Simulation summary

| Formula | Symmetry | System | Functional | Remark | Result |
|---|---|---|---|---|---|
| hydroxylated (101) surface of α-cristobalite SiO₂ with 4.9 single silanol groups nm⁻² | - | etch step (*O)3Si(OH) + HF(g) + NH3(g) → (*O)2SiF(OH) + *OH + NH3(g) (HF breaking the Si-O back bond, with NH3 as the proton's relay), periodic surface cell, 1.63 nm² in area | ωB97M-V//r2SCAN+rVV10 with a CCSD(T) cluster correction | r2SCAN+rVV10 missed its lab check on barriers; a barrierless path may exist; a better way to the gas may need less; a higher saddle may lie on the way; other bonds change too; the saddle covers only a later part of the step | overall barrier (largest rise from any state to a later one, desorption included) 1.51 eV |
| monoclinic hafnium dioxide | P2₁/c | Nb_Hf-Fᵢ pair, charge -2, spin 1, about C1 symmetry, nucleus: O with 3 Hf at 2.14 to 2.25 Å and 1 Nb at 2.19 Å, 2.19 Å from the atom with the most spin | hybrid DFT (HSE06) | - | principal ¹⁷O hyperfine value (smallest in size) 0.24 MHz; principal ¹⁷O hyperfine value (middle in size) -2.68 MHz; principal ¹⁷O hyperfine value (largest in size) 4.88 MHz; core-polarization part of the isotropic ¹⁷O hyperfine coupling 1.23 MHz |
| interstitial-type N defect near the boundary of non-crystalline Al₂O₃ on non-crystalline InGaZn₄O₇ | - | 1.7 Å into the amorphous InGaZn4O7 from interface 1, bonded to 1 Al + 2 O at charge +3, bonded to 1 O + 3 Zn at charge -1, Fermi level at the VBM of amorphous InGaZn4O7, against N2 molecules | DFT (r2SCAN) | one site in one model; not converged with the cell's size; its depth differs with its charge; not checked against measurements | formation energy (charge +3) 0.47 eV; formation energy (charge +2) 0.86 eV |
| Si₂Cl₆ adsorbed on Co/Si-terminated CoSi(100) precovered with 1.3 iPr-amd per nm² | - | 1.56 nm² cell, iPr-amd: N,N'-diisopropylacetamidinate | rev-vdW-DF2 | - | net Bader charge on the adsorbate -0.80 e; work function change on adsorption 0.83 eV; highest harmonic wavenumber of the adsorbate 537 cm-1 |
| pristine α-Al₂O₃(11̄02) | - | ordered monolayer of the amine C4H11N (R-NH2 → RNH2*, R = butyl), molecular coverage 2.74 nm⁻², 2 per periodic cell | r2SCAN+rVV10 on rev-vdW-DF2 geometries | this kind of calculation missed its lab check; such changes were mostly too negative | change in work function on coating (the step in the vacuum level, with no band bending) -1.88 eV |
| otherwise H-covered Si0.75Ge0.25(001)-2×1 | - | reaction Ge2H6(g) → GeH3* + GeH3* (dissociative adsorption) at the two atoms of one dimer (bare Si and bare Si), 2.41 nm² cell | transition-state theory on rev-vdW-DF2//r2SCAN+rVV10 | r2SCAN+rVV10 missed its lab check on barriers; a lower path may exist; a structure isn't fully relaxed; one random arrangement of the alloy | log10 of the rate of crossing the barrier in s⁻¹ (from the gas at 1 Torr, per free site, 400 °C) -0.3; log10 of the rate of crossing the barrier in s⁻¹ (from the gas at 1 Torr, per free site, 600 °C) 0.4; log10 of the rate of crossing the barrier in s⁻¹ (from the gas at 1 Torr, per free site, 800 °C) 0.9; log10 of the rate of crossing the barrier in s⁻¹ (from the gas at 1 Torr, per free site, 1000 °C) 1.2; log10 of the rate constant of crossing the barrier in s⁻¹ (from the adsorbed state, 400 °C) 7.3; log10 of the rate constant of crossing the barrier in s⁻¹ (from the adsorbed state, 600 °C) 8.7 |
| SiH3CH3 adsorbed on Si-terminated MnP-type RhSi(011) (axes b < a < c) precovered with 4.4 PF3 per nm² | - | slab area 1.58 × 10⁻¹⁴ cm² per cell | RPBE//rev-vdW-DF2 | the same calculation in rev-vdW-DF2 missed its lab check on clean surfaces; it binds differently on the clean surface | change in adsorption energy from the clean surface (positive if weaker) -0.01 eV |
| Sc at the Σ7 (321)/[1̄11] symmetric tilt GB in bcc Mo | - | replacing Mo at the most compressed boundary site, coverage of one solute atom per 0.93 nm² | DFT (r2SCAN) | this method missed its lab check | segregation energy from a substitutional site in bulk Mo (negative if bound) 0.28 eV |